DFT results

wurtzite AlN with O on 6.25% of the anion sites and compensating vacancies on 2.08% of the cation sites, (0001) film at +2% biaxial strain, Al47N45O3 cell
functional: DFT-PBEsol
remark: not checked against measurements
c-axis longitudinal speed of sound under open-circuit conditions: 10.09 km/s

Si(001)-(2×1):H surface (termination intact outside the sites involved), band of the rock of GeH3 bonded to Ge (2 modes per cell) at the reacting site after the step GeH4(g) → GeH3* + H* (at the two atoms of one dimer (bare Si and bare Ge)), cell area 2.4 nm²
functional: r2SCAN+rVV10
remark: not checked against measurements; this method's intensities are noisy on Si and Ge, and weak ones by twofold or more; the product may have lower forms
infrared intensity per cell for polarization perpendicular to the surface: 0.8 km/mol

AlN(0001) with 3/4 ML NH2 and 1/4 ML NH3 on the top-layer Al atoms, reaction N-H* + HfCl4 → N-HfCl3* + HCl, 1.00 nm² supercell
functional: ωB97M-V//r2SCAN+rVV10
remark: not checked against measurements; the polar slab has an unscreened field
energy change of reaction from isolated reactants to adsorbed products: -1.43 eV
ΔE_rxn (separated reactants → separated products): -1.03 eV
reaction energy for desorption of the gaseous product: 0.40 eV

bare Mo(110), reaction MoCp2H2 → C10H11Mo* + H* (by C-H scission; MoCp2H2 = bis(cyclopentadienyl)dihydridomolybdenum) at a full inhibitor layer of (dimethylamino)trimethylsilane (bound by SiMe3(NMe2) → SiC5H14N* + ½ H2; 2.0 per nm²), 1.54 nm² cell, gas at 10 Pa
functional: transition-state theory on rev-vdW-DF2//r2SCAN+rVV10
remark: not checked against measurements; from a constrained structure, not a true saddle; the inhibitors move aside, over an unknown barrier; the top may be a constrained point on the way into the layer; with estimated vibrations
Arrhenius activation energy of the reaction from the adsorbed state at 250 °C: 0.70 eV
log10[k(250 °C)/s⁻¹] for the adsorbed precursor state reacting: 5.3
log10(k_rev/s⁻¹) at 250 °C: -9.0
log10 of the reaction probability per surface collision at 250 °C: -7.3

[TeF6]²⁻ dianion in the aqueous phase, octahedral, S = 0
functional: B3LYP-D4/C-PCM with no outer waters
highest ν_harm: 475 1/cm

β-trisilicon tetranitride (P6_3/m, hexagonal), Si interstitial, charge -3, spin 1/2, about C3h symmetry, nucleus: Si with 3 Si at 2.34 Å, part of the defect and with the most spin
functional: DFT-HSE06
remark: the isotropic part lacks core polarization
isotropic hyperfine interaction with the ²⁹Si nucleus: -44.4 MHz
axial spin-dipolar term b of the ²⁹Si A-tensor (A∥ = a_iso + 2b): -71.0 MHz

OH-terminated amorphous Ta2O5 (4.7 OH nm⁻²), reaction [C6H6N]* + MoCl5 → Cl* + [C6H6N]MoCl4 at a full inhibitor layer of aniline (bound by aniline + OH* → C6H6N* + H2O; 3.9 per nm²), less one molecule per cell,, lateral cell area 1.27 nm², under 10 Pa of gas
functional: transition-state theory on rev-vdW-DF2//r2SCAN+rVV10
remark: not checked against measurements; an unconfirmed saddle; in the adsorbed product the ligand only bridges to the surface; one patch of a glass that a learned potential made; the slab has a lower form; with estimated vibrations
log10(k_rev/s⁻¹) at 400 °C: 11.5

amorphous InGaZnO4 of low density (5.24 g/cm³), O atom (bonded to 1 In, 1 Ga and 1 Zn at 1.84 to 2.11 Å), defect-free, quenched sample 4
functional: r2SCAN with semicore states
remark: such values missed their lab check; a learned potential made the glass
¹⁷O quadrupole coupling constant (C_Q): 5.85 MHz